Calculated properties

We ran DFT (r2SCAN) on amorphous H50Si20C15N15 at 1.831 g/cm³ (remark: a learned potential made the glass) and found that its static dielectric constant is 4.85.
When amorphous Ge0.14Si0.36S0.5 is calculated with DFT (r2SCAN) (remark: a learned potential made the glass), the static dielectric constant is 8.06.
When amorphous TiO2 is calculated with DFT (r2SCAN) (remark: a learned potential made the glass), the static dielectric constant is 33.7.
We ran DFT (r2SCAN) on amorphous Sb43Ge7S42Se8 (remark: a learned potential made the glass) and found that its static dielectric constant is 20.4.
When amorphous La50Hf35Ta15 oxide is calculated with DFT (r2SCAN) (remark: a learned potential made the glass), the static dielectric constant is 23.0.
We ran DFT (r2SCAN) on amorphous Ge0.5Se0.05S0.45 (remark: a learned potential made the glass) and found that its static dielectric constant is 17.8.
When amorphous B-C-H (35 at.% C and 20 at.% H, balance B, density 2.203 g/cm³) is calculated with DFT (r2SCAN) (remark: a learned potential made the glass), the static dielectric constant is 11.9.
When amorphous Hf0.51Al0.34Ti0.15O1.83 is calculated with DFT (r2SCAN) (remark: a learned potential made the glass), the static dielectric constant is 17.6.
We ran DFT (r2SCAN) on amorphous Si0.55Zr0.25Ti0.2O2 (remark: a learned potential made the glass) and found that its static dielectric constant is 9.20.
When amorphous SiAlCaOxNy (Si:Al:Ca = 69:24:7, O:N = 50:50) is calculated with DFT (r2SCAN) (remark: a learned potential made the glass), the static dielectric constant is 7.93.
We ran DFT (r2SCAN) on amorphous Si91Al9 oxynitride with 28% N (remark: a learned potential made the glass) and found that its static dielectric constant is 5.86.
When amorphous Ge30Se50Te20 is calculated with DFT (r2SCAN) (remark: a learned potential made the glass), the static dielectric constant is 10.9.